| Formula | Space group | Case | Method | Remark | Result |
|---|---|---|---|---|---|
| 4H-SiC (P63mc) doped with 7.6×10²⁰ cm⁻³ Ge (1.56% of the Si sublattice) | - | periodic supercell, dopant charge state q = 0, h site next to 4 C, undoped r2SCAN cell parameters, site point group 3m, SOC not included | LAK on r2SCAN geometries | not checked against measurements; another form is close in energy, and other methods may prefer it | number of free carriers per dopant in the host's bands 0.00 |
| Si32C16O48H32 model of organosilicate glass (SiCOH) in which one bridge in four is CH2 | - | reaction Si-O + HCl → Si-Cl + H-O of one molecule with one Si-O bond, representative scissile bond of 1.62 Å, attacked Si center bearing 3 O and 1 C, departing O 2-fold coordinated by Si with a bond angle of 142° | transition-state theory on r2SCAN+rVV10 | not checked against measurements; the glass is a bond-switching model; the highest of 2 saddles; rough, as the saddle's unstable mode wasn't resolved; the attacked bond doesn't fully break; a higher saddle may lie on the way; no tunnelling or back reaction | log10 of the prefactor in s⁻¹ (including the zero-point term, 900 °C) 11.4 |
| a Si dangling bond (backed by three Si) near the interface of nitrided SiO2 on Si(001) | - | 1.4 Å into the Si from interface 1 | HISS | one site in one model; the same calculation in HSE06 failed its lab check | effective correlation energy U (charge 0) 1.13 eV |
| amorphous In-Ga-Zn oxide (In:Ga:Zn = 1:1:4) | - | H on metal at an O vacancy holding one H (charge +1) | LAK on r2SCAN geometries | such values missed their lab check, which had only other elements; a learned potential made the glass; some sites include a lasting rearrangement of the glass | size of the quadrupole coupling C_Q of ²H (mean over 12 sites) 0.052 MHz; size of the quadrupole coupling C_Q of ²H (lowest of 12 sites) 0.036 MHz; size of the quadrupole coupling C_Q of ²H (highest of 12 sites) 0.099 MHz; scatter (1σ) of the size of the quadrupole coupling C_Q of ²H (over 12 sites) 0.018 MHz |
| InGaZnO4 with an amorphous structure | - | In atom (bonded to 5 O; to 6 O without the defect; 2.21 Å from the defect) at an O vacancy (charge 0; the missing O was bonded to 2 In and 1 Ga; nearest metals In at 1.4 Å, Ga at 1.7 Å, In at 2.2 Å, Ga at 3.7 Å and Ga at 3.7 Å) | r2SCAN | not checked against measurements; a learned potential made the glass; with the core hole its sign may differ | initial-state In 1s binding-energy shift (relative to its element's mean in the defect-free film) 0.14 eV; initial-state In 1s binding-energy shift (relative to the same atom without the defect) 0.63 eV |
| amorphous oxide with a metal composition of In:Ga:Zn = 1:3:6 | - | O atom (bonded to 2 Ga and 2 Zn; 2.83 Å from the defect) at interstitial H (charge -1; as H on metal; nearest metals Ga at 1.6 Å, Zn at 1.9 Å, Ga at 2.5 Å, Zn at 3.2 Å and Zn at 3.5 Å) | r2SCAN | not checked against measurements; a learned potential made the glass; usually not the lowest form at this charge; without the cell's charged background, about 0.2 eV higher per unit of positive charge; with the core hole its sign may differ | initial-state O 1s binding-energy shift (relative to its element's mean in the defect-free film) 0.15 eV; initial-state O 1s binding-energy shift (relative to the same atom without the defect) -0.25 eV |
| Cu2O(100) slab with 5.6 bridge-bonded OH per nm² (native Cu oxide model) | - | reaction O-H* + HfCl4 → O-HfCl3* + HCl at a full inhibitor layer of (dimethylamino)trimethylsilane (bound by SiMe3(NMe2) + H* → SiC3H9* + C2H7N; 2.8 per nm²), less one molecule per cell,, at a gas pressure of 10 Pa, in a 1.43 nm² simulation cell | transition-state theory on r2SCAN+rVV10 | not checked against measurements; with estimated vibrations | log10 of the net rate per site in s⁻¹, ignoring competing reactions (150 °C) 2.0; log10 of the net rate per site in s⁻¹, ignoring competing reactions (250 °C) 3.8; log10 of the net rate per site in s⁻¹, ignoring competing reactions (350 °C) 4.0 |
| gas-phase dissociative electron attachment e⁻ + ZrCl4(OMe2) → ZrCl4⁻ + Me2O | - | - | r2SCAN-D4//ωB97X-D3(BJ) | not checked against measurements | thermochemical threshold energy at 0 K -0.82 eV |
| HfCl4 adsorbed on aminated monoclinic HfO2(001), with 3.8 bridging NH2 and 3.8 bridging OH per nm² | - | coverage 0.95 per nm², intact | RPA@PBEsol//r2SCAN+rVV10 | not checked against measurements; the surface is metastable, as it has a lower form | adsorption energy (negative if bound) -2.16 eV |
| Si0.5Ge0.5(001)-(2×1) at the Si in-plane lattice parameter (ε = −2.0%), otherwise clean | - | reaction BH2* → BH* + H* (decomposition of an adsorbed fragment; the group's H moves to a surface Si atom that is three or more bonds from its site, and its B atom bonds to a surface Si atom that is two bonds from its site) at the two atoms of one dimer (Si-BH2 and Si-H), surface supercell of 2.36 nm² | transition-state theory on RPBE//r2SCAN+rVV10 | r2SCAN+rVV10 missed its lab check on barriers; a state with two lone dangling bonds may have a lower, spin-polarized form; one random arrangement of the alloy; the surface rearranged as it relaxed | log10 of the rate constant of crossing the barrier in s⁻¹ (400 °C) -1.7; log10 of the rate constant of crossing the barrier in s⁻¹ (600 °C) 1.9; log10 of the rate constant of crossing the barrier in s⁻¹ (800 °C) 4.1; log10 of the rate constant of crossing the barrier in s⁻¹ (1000 °C) 5.7 |
| nitrogen substituting for oxygen together with added hydrogen near the amorphous Al2O3/amorphous InGaZn4O7 interface | - | depth in a-InGaZn4O7 = 6.4 Å, relative to interface 1 | HSE06 | one site in one model; includes a wider rearrangement of the stack; its depth differs with its charge; not checked against measurements | passivation reaction energy (negative if exothermic) exchanging atoms with H2 molecules (Fermi level at mid-gap of amorphous InGaZn4O7) -1.67 eV |
| In2O3 with an amorphous structure | - | H atom (of a hydroxyl; nearest O at 0.984 and 2.04 Å; its O has In at 2.18 Å (which has 6 O), In at 2.23 Å (5 O), In at 2.36 Å (6 O)) at interstitial H (charge +1; as a hydroxyl; nearest metals In at 2.5 Å, In at 2.6 Å, In at 2.9 Å, In at 3.1 Å and In at 3.3 Å) | LAK on r2SCAN geometries | such values missed their lab check, which had only other elements; a learned potential made the glass; the structure isn't a minimum in HSE06 | quadrupole coupling C_Q of ²H 0.243 MHz; field-gradient asymmetry η 0.09 |
| diamond cubic Si | Fd-3m | vacancy of Si next to interstitial H, charge +1, C3v symmetry, local vibrational mode: the 2nd highest of 2, a bend or wag of H across its bond to Si, 2-fold degenerate | r2SCAN | - | harmonic wavenumber 613 cm-1; harmonic wavenumber (64-site cell, one k-point) 612 cm-1 |
| a-Al2O3 with a surface OH coverage of 7.2 per nm² | - | reaction [C5H7O2]* + Mo(C6H6)2 → [C5H7O2]Mo(C6H6)* + C6H6 at a full inhibitor layer of acetylacetone (enol) (bound by Hacac + OH* → C5H7O2* + H2O; 3.6 per nm²), less one molecule per cell,, at a gas pressure of 10 Pa, in a 1.11 nm² simulation cell | transition-state theory on optB88-vdW//r2SCAN+rVV10 | not checked against measurements; one patch of a glass that a learned potential made; the slab has a lower form; with estimated vibrations | Arrhenius activation energy of desorption of the gaseous product (250 °C) 0.48 eV; log10 of the rate constant of desorption of the gaseous product in s⁻¹ (250 °C) 10.8 |
| uncovered (111) face of CoSi2 with a terminal silicon–cobalt–silicon trilayer | - | C atom (bonded to 3 H, and to Si of the surface) of intact adsorbed CH3, 0.91 nm⁻² coverage | r2SCAN ΔSCF on r2SCAN+rVV10 geometries | not checked against measurements | core-level C 1s binding-energy shift (relative to C bonded to 4 H in gaseous CH4, after adding the adsorbate-free surface's work function) -2.38 eV; initial-state part of the C 1s shift (relative to C bonded to 4 H in gaseous CH4, after adding the adsorbate-free surface's work function) 1.04 eV; final-state (screening) part of the C 1s shift (relative to C bonded to 4 H in gaseous CH4, after adding the adsorbate-free surface's work function) -3.42 eV |
| gas-phase dissociative electron attachment e⁻ + PH2(NEtMe) → PH(NEtMe) + H⁻ | - | - | CCSD(T)//ωB97X-D3(BJ) | not checked against measurements | thermochemical threshold energy at 0 K 2.40 eV |
| gas-phase reaction ZnCl(OiPr) → ZnCl + OiPr | - | - | a collision-limit estimate on PBE0-D3(BJ) | not checked against measurements | log10 of an upper bound on the high-pressure rate constant in s⁻¹ (200 °C) -18.1; log10 of an upper bound on the high-pressure rate constant in s⁻¹ (300 °C) -11.7; log10 of an upper bound on the high-pressure rate constant in s⁻¹ (400 °C) -7.2 |
| PtSi | Pnma | randomly distributed substitutional Si on Pt sites, c = 6.0/100 per lattice site, or 12% relative to Pt sites only | r2SCAN on PBEsol geometries | the perfect host distorts too; many defects may have changed form on relaxing | density of states at the Fermi level 0.27 states/(eV atom) |
| GaN | P63mc | ordered alloy with Fe on 1 of 8 Ga sites, wurtzite structure, neutral Ga7FeN8 cell of symmetry P3m1, in tension along [0001], other stresses relaxed | PBEsol | not checked against measurements; earlier instabilities weren't tested | ideal tensile strength (first peak of the true stress) 33.4 GPa; engineering tensile strain at the peak stress 15 %; change in the ideal tensile strength from the pure host's -0.4 % |
| a-InGaO (In:Ga = 1:2) | - | Ga atom (bonded to 4 O; to 5 O without the defect; 2.73 Å from the defect) at interstitial H (charge +1; as a hydroxyl; nearest metals Ga at 2.5 Å, Ga at 2.5 Å, Ga at 2.7 Å, Ga at 3.3 Å and Ga at 3.5 Å) | r2SCAN | such values missed their lab check; a learned potential made the glass | quadrupole coupling C_Q of ⁷¹Ga -21.0 MHz; field-gradient asymmetry η 0.80 |
| dissociation of adsorbed SiIOCH(CH3)2 into SiOCH(CH3)2* and I* on Si-terminated C54 TiSi2(111) | - | - | RPBE//rev-vdW-DF2 | not checked against measurements | reaction energy (each species adsorbed separately) 0.11 eV |
| a free-standing (001) film of 4 cation layers cut from monoclinic (P21/c) Hf0.5Zr0.5O2 | - | Hf and Zr in alternate planes, with 2 × (O replaced by 2 F) on each face per 27 Å² cell | HSE06 on r2SCAN+rVV10 geometries | not checked against measurements; the k-mesh can miss a band edge | ionisation energy (face with the higher vacuum level) 10.51 eV; ionisation energy (face with the lower vacuum level) 10.48 eV; electron affinity (face with the higher vacuum level) 4.84 eV; electron affinity (face with the lower vacuum level) 4.81 eV; computed band gap (counting any surface states) 5.66 eV |
| isolated system of one neutral lanthanum atom and one neutral osmium atom | - | lowest electronic state found, relative to the separated-atom limit | scalar-relativistic LDA | not checked against measurements | interaction energy (0.9 Å apart) 503.3 eV; interaction energy (1 Å apart) 307.0 eV |
| W substituting for one Nb atom at a depth of 2.2 Å in Nb(110) | - | - | rev-vdW-DF2 | this method missed its lab check on pure metals | substitution energy (W taken from solid W, Nb returned to solid Nb) -0.09 eV; segregation energy (from the like site 4.6 Å deep, negative if this site is favored) 0.04 eV |
| pristine TiN(100) | - | reaction MoCl5 → MoCl4* + Cl* at a full inhibitor layer of aniline (bound by aniline → C6H6N* + ½ H2; 4.5 per nm²), less one molecule per cell,, at a gas pressure of 10 Pa, in a 1.78 nm² simulation cell | transition-state theory on r2SCAN+rVV10 | not checked against measurements; from a constrained structure, not a true saddle; the top may be a constrained point on the way into the layer; with estimated vibrations | log10 of the reverse rate constant in s⁻¹ (400 °C) -9.3; log10 of the reaction probability per collision (400 °C) 0.0 |
| gas-phase dissociation AlF3(thf) → AlF3 + THF | - | thf: tetrahydrofuran | PBE0-D3(BJ)//ωB97X-D3(BJ) | not checked against measurements | bond dissociation energy at 0 K 1.63 eV |
| reaction GeClI3(g) + e⁻ → GeClI2⁺(g) + I⁻(g) + e⁻ | - | - | PBE0-D3(BJ)//ωB97X-D3(BJ) | not checked against measurements | thermochemical threshold energy at 0 K 7.26 eV |
| amorphous-phase ZrSiO4 | - | reaction Si-O + H2O → Si-OH + H-O of one molecule with one Si-O bond, single site picked for low TS energy, d(Si–O) = 1.64 Å, attacked Si coordination 4 O, leaving O coordination 1 Si + 2 Zr, angles to the bond at that O = 100°, 137° | r2SCAN+rVV10 | barely checked against measurements; a learned potential made the glass; other bonds change too; probably about 0.2 eV too low, to judge by coupled cluster on molecules; the search is unsure in glasses with a metal; the highest of 2 saddles; the attacked bond doesn't fully break | transition-state energy (relative to the free gas and the empty glass) 0.02 eV |
| Be/Si co-substituted wurtzite AlN with cation-site fractions of 12.5% Be and 12.5% Si | - | stress-free, Al36Be6Si6N48 SQS supercell, one configuration, monodomain | LDA | not checked against measurements | elastic constant C11 401 GPa; elastic constant C12 139 GPa; elastic constant C13 111 GPa; elastic constant C33 368 GPa; elastic constant C44 118 GPa |
| an isolated pair of neutral Ar and Y atoms | - | lowest electronic state found | scalar-relativistic r2SCAN | - | energy of the next electron configuration found above the lowest (2.6 Å apart) 0.13 eV; energy of the next electron configuration found above the lowest (2.8 Å apart) 0.15 eV; energy of the next electron configuration found above the lowest (3 Å apart) 0.14 eV; energy of the next electron configuration found above the lowest (3.25 Å apart) 0.12 eV; energy of the next electron configuration found above the lowest (3.5 Å apart) 0.09 eV |
| gaseous SiMe4 | - | name: tetramethylsilane | B2GP-PLYP-D3(BJ)//ωB97X-D3(BJ) | not checked against measurements | vertical ionization energy 10.42 eV; adiabatic ionization energy 9.29 eV |
| polar orthorhombic (Pca21) HfO2 with La on 12.5% of the cation sites and compensating vacancies on 3.12% of the O sites | - | 0 GPa, Hf28La4O62 quasirandom supercell, single configuration, single domain, 1-axis on the long axis, 3-axis on the polarization vector as defined from cubic fluorite | r2SCAN | not checked against measurements | piezoelectric constant d33 1.4 pm/V; piezoelectric constant d31 -4.6 pm/V; piezoelectric constant d32 -2.5 pm/V; piezoelectric constant d15 -5.7 pm/V; piezoelectric constant d24 9.6 pm/V; piezoelectric constant d33,f of a clamped film (along c) -0.88 pm/V |